At the harmonic transition-state theory on optB88-vdW//rev-vdW-DF2 level, the reaction CH2C(O)NC* + O* → CHC(O)NC* + OH* on Ru(10-15) (remark: the same calculation in rev-vdW-DF2 missed its lab check on barriers) shows a common logarithm of the rate constant of the forward reaction in s⁻¹ per site, at 200 °C and unit coverages of -2.7, a common logarithm of the rate constant of the forward reaction in s⁻¹ per site, at 300 °C and unit coverages of 0.1, a common logarithm of the rate constant of the forward reaction in s⁻¹ per site, at 400 °C and unit coverages of 2.0 and a log10 of the site-normalized backward rate constant in s⁻¹ at unit coverages, 300 °C of 5.3.

At the harmonic transition-state theory on optB88-vdW//rev-vdW-DF2 level, the CH2C(CH2)NCHC* → CH2C(CH2)N* + CHC* step on the Ni-terminated (100) facet of δ-Ni2Si, indexed with b < a < c (remark: the same calculation in rev-vdW-DF2 missed its lab check on barriers; the surface itself rearranges) shows a log10 of the forward rate constant in s⁻¹ at 200 °C of -0.2, a log10 of the forward rate constant in s⁻¹ at 300 °C of 2.3 and a log10 of the forward rate constant in s⁻¹ at 400 °C of 4.0.

According to harmonic transition-state theory on rev-vdW-DF2, the loss of one I atom from adsorbed MoOI to the Mo(321) surface, leaving MoO* and I* (remark: this method missed its lab check on barriers; an earlier saddle may be higher) has a log10 of the forward rate constant in s⁻¹ at 200 °C of 10.7, a log10 of the forward rate constant in s⁻¹ at 300 °C of 11.0, a log10 of the forward rate constant in s⁻¹ at 400 °C of 11.1 and a log10 of the site-normalized backward rate constant in s⁻¹ at unit coverages, 300 °C of 10.8.

At the harmonic transition-state theory on RPBE//rev-vdW-DF2 level, CH3C(O)CC(CH3)O(ads) → CH3CCC(CH3)O(ads) + O(ads) on NiAl(110) with mixed Al/Ni termination shows a log10 of the forward rate constant in s⁻¹ at 200 °C of 2.7, a log10 of the forward rate constant in s⁻¹ at 300 °C of 4.4, a log10 of the forward rate constant in s⁻¹ at 400 °C of 5.6 and a log10 of the site-normalized backward rate constant in s⁻¹ at unit coverages, 300 °C of 4.5.

According to harmonic transition-state theory on optB88-vdW//rev-vdW-DF2, the reaction CH3NH2* → CH2NH2* + H* on Al-terminated Al3Ti(110) (remark: the same calculation in rev-vdW-DF2 missed its lab check on barriers) has a log10 of the forward rate constant in s⁻¹ at 200 °C of -4.2, a log10 of the forward rate constant in s⁻¹ at 300 °C of -1.3, a log10 of the forward rate constant in s⁻¹ at 400 °C of 0.7 and a reactive sticking coefficient at 300 °C (log10) of -9.2.

According to harmonic transition-state theory on r2SCAN+rVV10//rev-vdW-DF2, SiHBr2* → SiBr2* + H* on the Si-terminated C54-TiSi2(111) surface (remark: the same calculation in rev-vdW-DF2 missed its lab check on barriers) has a log10 of the forward rate constant in s⁻¹ at 200 °C of 10.4, a log10 of the forward rate constant in s⁻¹ at 300 °C of 10.8, a log10 of the forward rate constant in s⁻¹ at 400 °C of 11.1 and a log10 of the site-normalized backward rate constant in s⁻¹ at unit coverages, 300 °C of 9.5.

At the harmonic transition-state theory on rev-vdW-DF2 level, the reaction CH2CHCHCHO* → CH2CHCHCO* + H* on Rh(111) (remark: this method missed its lab check on barriers) shows a log10 of the forward rate constant in s⁻¹ at 200 °C of 10.8, a log10 of the forward rate constant in s⁻¹ at 300 °C of 11.1, a log10 of the forward rate constant in s⁻¹ at 400 °C of 11.4 and a log10 of the site-normalized backward rate constant in s⁻¹ at unit coverages, 300 °C of 7.6.

At the harmonic transition-state theory on r2SCAN+rVV10//rev-vdW-DF2 level, the reaction SiHCl2* → SiCl2* + H* on Co/Si-terminated CoSi2(110) (remark: the same calculation in rev-vdW-DF2 missed its lab check on barriers) shows a log10 of the forward rate constant in s⁻¹ at 200 °C of 13.0, a log10 of the forward rate constant in s⁻¹ at 300 °C of 13.1, a log10 of the forward rate constant in s⁻¹ at 400 °C of 13.1 and a log10 of the site-normalized backward rate constant in s⁻¹ at unit coverages, 300 °C of 12.3.

At the harmonic transition-state theory on optB88-vdW//rev-vdW-DF2 level, the reaction Ir(EtCp)* + H* → Ir* + EtCpH* on Ir(111) (EtCpH: 1-ethylcyclopentadiene) (remark: the same calculation in rev-vdW-DF2 missed its lab check on barriers; the path may rise further; only an estimate, as no saddle converged) shows a common logarithm of the rate constant of the forward reaction in s⁻¹ per site, at 200 °C and unit coverages of -9.5, a common logarithm of the rate constant of the forward reaction in s⁻¹ per site, at 300 °C and unit coverages of -6.1, a common logarithm of the rate constant of the forward reaction in s⁻¹ per site, at 400 °C and unit coverages of -3.7 and a log10 of the site-normalized backward rate constant in s⁻¹ at unit coverages, 300 °C of 5.9.

At the harmonic transition-state theory on r2SCAN+rVV10//rev-vdW-DF2 level, the surface step RuCl(CO)(ads) → Ru(CO)(ads) + Cl(ads) on CsCl-structured RuSi(110) with mixed Ru/Si termination (remark: the same calculation in rev-vdW-DF2 missed its lab check on barriers) shows a log10 of the forward rate constant in s⁻¹ at 200 °C of 2.2, a log10 of the forward rate constant in s⁻¹ at 300 °C of 4.1, a log10 of the forward rate constant in s⁻¹ at 400 °C of 5.4 and a log10 of the site-normalized backward rate constant in s⁻¹ at unit coverages, 300 °C of 11.5.

At the harmonic transition-state theory on r2SCAN+rVV10//rev-vdW-DF2 level, the reaction BN* → B* + N* on Si-terminated TaSi2(10-12) (remark: the same calculation in rev-vdW-DF2 missed its lab check on barriers) shows a log10 of the forward rate constant in s⁻¹ at 200 °C of 3.5, a log10 of the forward rate constant in s⁻¹ at 300 °C of 5.1 and a log10 of the forward rate constant in s⁻¹ at 400 °C of 6.3.

According to harmonic transition-state theory on rev-vdW-DF2, the SiCl(CH3)2* fragmentation step giving SiClCH3* + CH3* on an Co(0001) slab (remark: this method missed its lab check on barriers) has a log10 of the forward rate constant in s⁻¹ at 200 °C of 7.0, a log10 of the forward rate constant in s⁻¹ at 300 °C of 7.9, a log10 of the forward rate constant in s⁻¹ at 400 °C of 8.5 and a log10 of the site-normalized backward rate constant in s⁻¹ at unit coverages, 300 °C of 6.9.

At the harmonic transition-state theory on r2SCAN+rVV10//rev-vdW-DF2 level, the reaction SiH2N(CH3)2* → N(CH3)2* + SiH2* on Si-terminated NbSi2(10-12) (remark: the same calculation in rev-vdW-DF2 missed its lab check on barriers; the barrier may be too low, as DFT didn't follow the whole path) shows a log10 of the forward rate constant in s⁻¹ at 200 °C of 8.4, a log10 of the forward rate constant in s⁻¹ at 300 °C of 9.3, a log10 of the forward rate constant in s⁻¹ at 400 °C of 9.8 and a log10 of the site-normalized backward rate constant in s⁻¹ at unit coverages, 300 °C of 7.4.

At the harmonic transition-state theory on rev-vdW-DF2 level, TiCl3* ⟶ TiCl2* + Cl* at the Al-terminated (110) facet of γ-phase TiAl (remark: this method missed its lab check on barriers) shows a log10 of the forward rate constant in s⁻¹ at 200 °C of 8.6, a log10 of the forward rate constant in s⁻¹ at 300 °C of 9.3, a log10 of the forward rate constant in s⁻¹ at 400 °C of 9.8 and a log10 of the site-normalized backward rate constant in s⁻¹ at unit coverages, 300 °C of 11.8.

According to harmonic transition-state theory on optB88-vdW//rev-vdW-DF2, the reaction SiCl* + H* → HCl* + Si* on Si-terminated hexagonal MoSi2(10-11) (remark: the same calculation in rev-vdW-DF2 missed its lab check on barriers) has a common logarithm of the rate constant of the forward reaction in s⁻¹ per site, at 200 °C and unit coverages of -5.8, a common logarithm of the rate constant of the forward reaction in s⁻¹ per site, at 300 °C and unit coverages of -2.4, a common logarithm of the rate constant of the forward reaction in s⁻¹ per site, at 400 °C and unit coverages of -0.1 and a log10 of the site-normalized backward rate constant in s⁻¹ at unit coverages, 300 °C of 7.6.

At the harmonic transition-state theory on rev-vdW-DF2 level, cyclo[CH(SiCl2)CHCHCHCH]* ⟶ (Cp)* + SiCl2* on Mo3Si(110) with Si termination (remark: this method missed its lab check on barriers; the barrier may be far too high, as the path may not begin at the reactant's lowest pose) shows a log10 of the forward rate constant in s⁻¹ at 200 °C of 3.1, a log10 of the forward rate constant in s⁻¹ at 300 °C of 5.1, a log10 of the forward rate constant in s⁻¹ at 400 °C of 6.5 and a log10 of the site-normalized backward rate constant in s⁻¹ at unit coverages, 300 °C of 7.9.

At the harmonic transition-state theory on r2SCAN+rVV10//rev-vdW-DF2 level, the reaction Ta(N(CH3)2)4(NH)* → Ta(N(CH3)2)3(NH)* + N(CH3)2* on N-terminated ε-TaN(10-11) (remark: the same calculation in rev-vdW-DF2 missed its lab check on barriers; no saddle, as the path falls straight to the products) shows a log10 of the forward rate constant in s⁻¹ at 200 °C of 9.4, a log10 of the forward rate constant in s⁻¹ at 300 °C of 10.0, a log10 of the forward rate constant in s⁻¹ at 400 °C of 10.5 and a log10 of the site-normalized backward rate constant in s⁻¹ at unit coverages, 300 °C of -9.2.

At the harmonic transition-state theory on r2SCAN+rVV10//rev-vdW-DF2 level, SiICH2CHCH2 dissociation into CH2CHCH2 and SiI on the Si-terminated (011) surface of PtSi (lattice axes b < a < c) (remark: the same calculation in rev-vdW-DF2 missed its lab check on barriers) shows a log10 of the forward rate constant in s⁻¹ at 200 °C of 5.6, a log10 of the forward rate constant in s⁻¹ at 300 °C of 7.1, a log10 of the forward rate constant in s⁻¹ at 400 °C of 8.1 and a log10 of the site-normalized backward rate constant in s⁻¹ at unit coverages, 300 °C of 8.7.

According to harmonic transition-state theory on optB88-vdW//rev-vdW-DF2, the reaction Ti(CH3CH(CH3)O)(NH)* → Ti(CH3CH(CH3)O)* + NH* on N/Ti-terminated TiN(100) (remark: the same calculation in rev-vdW-DF2 missed its lab check on barriers) has a log10 of the forward rate constant in s⁻¹ at 200 °C of -16.2, a log10 of the forward rate constant in s⁻¹ at 300 °C of -11.1, a log10 of the forward rate constant in s⁻¹ at 400 °C of -7.4 and a log10 of the site-normalized backward rate constant in s⁻¹ at unit coverages, 300 °C of 9.7.

At the harmonic transition-state theory on r2SCAN+rVV10//rev-vdW-DF2 level, cleavage of fluorine from surface-bound MoF5, with MoF4 and F both staying adsorbed, on Mo5Si3(110) terminated by silicon (remark: the same calculation in rev-vdW-DF2 missed its lab check on barriers; it probably has a faster way to split) shows a log10 of the forward rate constant in s⁻¹ at 200 °C of 12.1, a log10 of the forward rate constant in s⁻¹ at 300 °C of 12.2, a log10 of the forward rate constant in s⁻¹ at 400 °C of 12.3, a log10 of the site-normalized backward rate constant in s⁻¹ at unit coverages, 300 °C of 10.9 and a reactive sticking coefficient at 300 °C (log10) of 0.0.

At the harmonic transition-state theory on RPBE//rev-vdW-DF2 level, the reaction Me-amd* + HCOOH* → HMe-amd* + HCOO* on Ni(111) (HMe-amd: N,N'-dimethylacetamidine, Me-amd: N,N'-dimethylacetamidinate) shows a common logarithm of the rate constant of the forward reaction in s⁻¹ per site, at 200 °C and unit coverages of 4.1, a common logarithm of the rate constant of the forward reaction in s⁻¹ per site, at 300 °C and unit coverages of 5.4, a common logarithm of the rate constant of the forward reaction in s⁻¹ per site, at 400 °C and unit coverages of 6.3 and a log10 of the site-normalized backward rate constant in s⁻¹ at unit coverages, 300 °C of 7.3.

According to harmonic transition-state theory on r2SCAN+rVV10//rev-vdW-DF2, H loss from AlH(N(CH3)2)* to form Al(N(CH3)2)* + H* on RhAl(110) (Al/Rh-terminated) (remark: the same calculation in rev-vdW-DF2 missed its lab check on barriers) has a log10 of the forward rate constant in s⁻¹ at 200 °C of 13.0, a log10 of the forward rate constant in s⁻¹ at 300 °C of 13.0, a log10 of the forward rate constant in s⁻¹ at 400 °C of 13.1 and a log10 of the site-normalized backward rate constant in s⁻¹ at unit coverages, 300 °C of 12.3.

According to harmonic transition-state theory on optB88-vdW//rev-vdW-DF2, H transfer from N2H4* to Me-amd* to form HMe-amd* and NH2NH* on Cu(111) (HMe-amd: N,N'-dimethylacetamidine, Me-amd: N,N'-dimethylacetamidinate) (remark: the same calculation in rev-vdW-DF2 missed its lab check on barriers) has a common logarithm of the rate constant of the forward reaction in s⁻¹ per site, at 200 °C and unit coverages of 7.4, a common logarithm of the rate constant of the forward reaction in s⁻¹ per site, at 300 °C and unit coverages of 8.0, a common logarithm of the rate constant of the forward reaction in s⁻¹ per site, at 400 °C and unit coverages of 8.4 and a log10 of the site-normalized backward rate constant in s⁻¹ at unit coverages, 300 °C of 9.8.

According to harmonic transition-state theory on r2SCAN+rVV10//rev-vdW-DF2, adsorbed Si2H6 + adsorbed Cl → adsorbed SiH3SiH2 + adsorbed HCl on Si-terminated NiSi2(111) (remark: the same calculation in rev-vdW-DF2 missed its lab check on barriers) has a common logarithm of the rate constant of the forward reaction in s⁻¹ per site, at 200 °C and unit coverages of -2.4, a common logarithm of the rate constant of the forward reaction in s⁻¹ per site, at 300 °C and unit coverages of 0.2, a common logarithm of the rate constant of the forward reaction in s⁻¹ per site, at 400 °C and unit coverages of 2.0 and a log10 of the site-normalized backward rate constant in s⁻¹ at unit coverages, 300 °C of 4.8.

At the harmonic transition-state theory on r2SCAN+rVV10//rev-vdW-DF2 level, the reaction Co(tmeda)Cl2* → Co(CH3N(CH2)CH2CH2N(CH3)CH3)Cl2* + H* on Al/Co-terminated CoAl(110) (tmeda: tetramethylethylenediamine) (remark: the same calculation in rev-vdW-DF2 missed its lab check on barriers; the energy of spin polarization is rev-vdW-DF2's; may be off by tenths of an eV, from the treatment of spin; may be too high, as its change with spin is borrowed; the slab's lower magnetic state isn't used) shows a log10 of the forward rate constant in s⁻¹ at 200 °C of 8.3, a log10 of the forward rate constant in s⁻¹ at 300 °C of 8.9, a log10 of the forward rate constant in s⁻¹ at 400 °C of 9.2 and a log10 of the site-normalized backward rate constant in s⁻¹ at unit coverages, 300 °C of 0.7.

At the harmonic transition-state theory on RPBE//rev-vdW-DF2 level, the reaction Ti(CH3)2Cp2* → Ti(CH2)(CH3)Cp2* + H* on Si-terminated TiSi(210) (axes b < c < a) (remark: the barrier may be too low, as DFT didn't follow the whole path; the reactant is unbound in this method, so this means little) shows a log10 of the forward rate constant in s⁻¹ at 200 °C of 0.4, a log10 of the forward rate constant in s⁻¹ at 300 °C of 2.5 and a log10 of the forward rate constant in s⁻¹ at 400 °C of 4.0.

At the harmonic transition-state theory on r2SCAN+rVV10//rev-vdW-DF2 level, the surface reaction Al(CH3)2Cl* + CuI* ⟶ Al(CH3)2ClI* + Cu* on the Al-terminated (001) slab of θ-phase CuAl2 (remark: the same calculation in rev-vdW-DF2 missed its lab check on barriers; only an estimate, as no saddle converged) shows a common logarithm of the rate constant of the forward reaction in s⁻¹ per site, at 200 °C and unit coverages of 3.9, a common logarithm of the rate constant of the forward reaction in s⁻¹ per site, at 300 °C and unit coverages of 5.2 and a common logarithm of the rate constant of the forward reaction in s⁻¹ per site, at 400 °C and unit coverages of 6.1.

At the harmonic transition-state theory on optB88-vdW//rev-vdW-DF2 level, the elementary step Mo(NH2)(CO)* → Mo(NH2)* + CO* on the Mo/N termination of β-Mo2N(001) (remark: the same calculation in rev-vdW-DF2 missed its lab check on barriers) shows a log10 of the forward rate constant in s⁻¹ at 200 °C of 6.8, a log10 of the forward rate constant in s⁻¹ at 300 °C of 8.0 and a log10 of the forward rate constant in s⁻¹ at 400 °C of 8.8.

At the harmonic transition-state theory on optB88-vdW//rev-vdW-DF2 level, the reaction CH2* + O* → CH* + OH* on Pt(111) (remark: the same calculation in rev-vdW-DF2 missed its lab check on barriers) shows a common logarithm of the rate constant of the forward reaction in s⁻¹ per site, at 200 °C and unit coverages of -0.7, a common logarithm of the rate constant of the forward reaction in s⁻¹ per site, at 300 °C and unit coverages of 1.7, a common logarithm of the rate constant of the forward reaction in s⁻¹ per site, at 400 °C and unit coverages of 3.4 and a log10 of the site-normalized backward rate constant in s⁻¹ at unit coverages, 300 °C of -3.1.